Calculated properties

trivalent Si center back-bonded to two Si atoms and one O atom near the Si(001)/Al2O3 interface, 0.6 Å into the Si from interface 2, the lower (001) face of Si against Al2O3, total charge +1, reaction: Si-H → bare Si + H in a nearby bond; DFT-r2SCAN (remark: one path at one site in one model; the same calculation in HSE06 missed its lab check); reverse barrier 0.56 eV
otherwise H-passivated Si(001)-2×1 surface with non-rebonded SB steps, reaction SiH2Cl* + H* → SiH2* + HCl(g) (elimination from an adsorbed fragment; the group's Cl leaves with the other site's H) at two neighbouring atoms of a step's edge (Si-SiH2Cl and Si-H), 4.73 nm² surface cell; HSE06-D3(BJ)//r2SCAN+rVV10 with a ωB97M-V cluster correction (remark: not checked against measurements; a lower path may exist; the path's product lies well above the lowest); reverse barrier (from the adsorbed products) -0.02 eV; overall barrier (largest rise from any state to a later one, desorption included) 3.65 eV
2×1-reconstructed Si(001), otherwise H-terminated, reaction Si2H6(g) → SiH3* + SiH3* (dissociative adsorption; SiH3 goes to the Si atom and SiH3 to the Sn atom) at the two atoms of one dimer (bare Si and bare Sn), 2.36 nm² surface cell; HSE06-D3(BJ)//r2SCAN+rVV10 (remark: r2SCAN+rVV10 missed its lab check on barriers; one fragment hasn't reached its own site; other bonds change too); reverse barrier 0.46 eV
clean GaN(10-10) surface, etch step COF2(g) → COF (on 1 Ga and 1 N) + F (on 1 Ga) (COF2 breaking its C-F bond), 0.99 nm² surface cell; HSE06-D3(BJ)//r2SCAN+rVV10 (remark: not checked against measurements; a barrierless path may exist; the path starts from an adduct; the saddle covers only a later part of the step; the saddle covers only part of the step); reverse barrier 2.01 eV